Simulation summary

According to r2SCAN+U+rVV10 shifted to the HSE06 gap, Cs2SnVCl6 [Fm-3m] has a threshold energy for direct absorption of 10 per micrometer of 4.56 eV, a 589 nm absorption coefficient due to k-conserving transitions of 0.00 per μm and an ideal solar cell efficiency η (thickness L = 0.5 μm, direct absorption) of 0.9 %.

At the r2SCAN+U level, CoPdTeO6 [P-31c] shows an average cobalt spin moment with its induced spin polarisation included of 3 Bohr magnetons.

At the DFT (r2SCAN) level, La4Rh3Ga [Pmm2] shows a volume per atom of 24.7 Å³ per atom.

At the DFT (r2SCAN) level, V7P4 [C2/m] shows a net magnetization of 0.00 Bohr magnetons per atom.

At the DFT (r2SCAN) level, Pd4Pt5In4 [I4/m] shows a B0 of 174 GPa.

At the r2SCAN+rVV10 level, Ba2ZnGeO [P21/m] shows a formation energy of -1.40 eV atom⁻¹.

According to DFT (r2SCAN), Sr2NiH4 [Pmmn] has a m*_DOS (electrons) of 1.6 m0, a Nc at room temperature of 4.9e+19 cm^-3, an energy of the next conduction band above the lowest one of 0.96 eV, a mh* of 2.1 m0, a density of states effective mass of holes of 5.4 m0 and an effective density of states in the valence band at room temperature of 3.2e+20 cm^-3.

According to DFT (r2SCAN), Sc6CuIn2 [P-62m] has a logarithmic derivative of the magnetic moment with respect to volume of -0.15 and a bulk modulus of elasticity of 70.7 GPa.